First-principles data

| Compound | Symmetry | Case | Functional | Remark | Result |
|---|---|---|---|---|---|
| a regular Si-Si bond with added Cl near the interface of Si4O5N2 on Si(001) | - | 1.0 Å into the Si from interface 1 | r2SCAN | one site in one model; shallow levels aren't counted; the passivant doesn't stay bonded at the defect | preferred charge state for a Fermi level at the Si valence-band edge 1 e; charge state of lowest formation energy at the Si conduction band minimum -1 e |
| hexagonal Ti | P6$_{3}$/mmc, No. 194 | close-packed step edges (alternating A/B) on the (0001) face, mean for Ti atoms coordinated by 7 atoms within 3.41 Å, non-reconstructed (0 1 $\bar{1}$ 11) vicinal with terraces of width 13.8 Å, averaged over the alternating pair of single-height steps | PBEsol | - | displacement Δz from the ideal bulk site along the outward normal of the vicinal surface -0.25 angstrom; average relative bond-length change Δd/d$_{bulk}$ -3.0 %; ε$_{d}$ − E$_{F}$ (occupied states only) -1.00 eV |
| Au on Si's site with added H near the interface of SiO2 on Si(001) | - | 3.6 Å into the Si from interface 1 | HSE06 | one site in one model; shallow levels aren't counted | preferred charge state for a Fermi level at the Si valence-band edge 0.00 e; charge state of lowest formation energy at the Si conduction band minimum -1 e |
| Mn on the Si site at the (101) twin boundary in C54 TiSi$_{2}$ | - | Si replaced by the solute 2.1 Å from the plane of the boundary, one solute every 0.80 nm², axes a, b, c in order of increasing length | r2SCAN | not checked against measurements | segregation energy from substitutional solution in the TiSi$_{2}$ bulk (negative when the solute is bound) -0.17 eV |